amorphous Si61Y39 oxynitride with 20% N by r2SCAN+rVV10 (remark: a learned potential made the glass) -> mass density ρm 3.703 g/cm^3, modulus of elasticity 103 GPa, average cation CN 4.90, mean bond length ⟨d⟩ 1.998 Å, energy of formation ΔEf -2.90 eV per atom
amorphous Fe42Co26Al20Zr12 by DFT-r2SCAN (remark: a learned potential made the glass) -> mass density ρm 6.797 g/cm^3, ⟨CN⟩ 12.4, mean bond length ⟨d⟩ 2.672 Å, energy of formation ΔEf -0.0965 eV per atom
a-Ge0.34Te0.24Se0.42 by r2SCAN+rVV10 (remark: a learned potential made the glass) -> mass density ρm 4.649 g/cm^3, modulus of elasticity 19.4 GPa, ⟨CN⟩ 2.67, mean bond length ⟨d⟩ 2.476 Å, energy of formation ΔEf -0.106 eV per atom
amorphous Al82Si18 oxide by r2SCAN+rVV10 (remark: a learned potential made the glass) -> mass density ρm 3.046 g/cm^3, modulus of elasticity 136 GPa, average cation CN 4.51, mean bond length ⟨d⟩ 1.784 Å, energy of formation ΔEf -3.15 eV per atom
amorphous La40Zr40Hf20 oxynitride with 7% N by r2SCAN+rVV10 (remark: a learned potential made the glass) -> mass density ρm 6.517 g/cm^3, modulus of elasticity 108 GPa, average cation CN 6.48, mean bond length ⟨d⟩ 2.293 Å, energy of formation ΔEf -3.57 eV per atom
a-La0.33Ti0.31Si0.19Hf0.17O1.835 by r2SCAN+rVV10 (remark: a learned potential made the glass) -> mass density ρm 5.559 g/cm^3, modulus of elasticity 104 GPa, average cation CN 6.02, mean bond length ⟨d⟩ 2.171 Å, energy of formation ΔEf -3.51 eV per atom
a-Si0.51Li0.34Ge0.15O1.49 by r2SCAN+rVV10 (remark: a learned potential made the glass) -> mass density ρm 2.725 g/cm^3, modulus of elasticity 71.5 GPa, average cation CN 3.98, mean bond length ⟨d⟩ 1.768 Å, energy of formation ΔEf -2.62 eV per atom
amorphous Al30Si26La22Na22 oxide by r2SCAN+rVV10 (remark: a learned potential made the glass) -> mass density ρm 3.685 g/cm^3, modulus of elasticity 74.9 GPa, average cation CN 5.01, mean bond length ⟨d⟩ 2.115 Å, energy of formation ΔEf -3.15 eV per atom
a-Ti0.49Al0.36Ge0.15O1.82 by r2SCAN+rVV10 (remark: a learned potential made the glass) -> mass density ρm 3.806 g/cm^3, modulus of elasticity 125 GPa, average cation CN 5.04, mean bond length ⟨d⟩ 1.874 Å, energy of formation ΔEf -3.01 eV per atom
a-Al0.69Ti0.31O1.655 by r2SCAN+rVV10 (remark: a learned potential made the glass) -> mass density ρm 3.471 g/cm^3, modulus of elasticity 145 GPa, average cation CN 4.95, mean bond length ⟨d⟩ 1.859 Å, energy of formation ΔEf -3.25 eV per atom
a-Si0.63Mg0.3B0.07O1.665 by r2SCAN+rVV10 (remark: a learned potential made the glass) -> mass density ρm 2.488 g/cm^3, modulus of elasticity 74.2 GPa, average cation CN 4.12, mean bond length ⟨d⟩ 1.749 Å, energy of formation ΔEf -2.93 eV per atom
a-Si0.64Al0.2Ti0.16O1.9 by r2SCAN+rVV10 (remark: a learned potential made the glass) -> mass density ρm 2.551 g/cm^3, modulus of elasticity 79.6 GPa, average cation CN 4.14, mean bond length ⟨d⟩ 1.686 Å, energy of formation ΔEf -3.04 eV per atom
amorphous As44Sb17Si9Se30 by r2SCAN+rVV10 (remark: a learned potential made the glass) -> mass density ρm 4.741 g/cm^3, modulus of elasticity 25.0 GPa, ⟨CN⟩ 2.82, mean bond length ⟨d⟩ 2.511 Å, energy of formation ΔEf -0.0523 eV per atom
a-Hf0.77Al0.18Si0.05O1.91 by r2SCAN+rVV10 (remark: a learned potential made the glass) -> mass density ρm 8.143 g/cm^3, modulus of elasticity 150 GPa, average cation CN 5.96, mean bond length ⟨d⟩ 2.047 Å, energy of formation ΔEf -3.59 eV per atom
amorphous Si68Sr32 oxynitride with 68% N by r2SCAN+rVV10 (remark: a learned potential made the glass) -> mass density ρm 3.528 g/cm^3, modulus of elasticity 119 GPa, average cation CN 4.87, mean bond length ⟨d⟩ 2.141 Å, energy of formation ΔEf -1.82 eV per atom
a-Ge0.07Sb0.4Te0.53 by r2SCAN+rVV10 (remark: a learned potential made the glass) -> mass density ρm 5.814 g/cm^3, modulus of elasticity 21.0 GPa, ⟨CN⟩ 2.76, mean bond length ⟨d⟩ 2.870 Å, energy of formation ΔEf 0.0193 eV per atom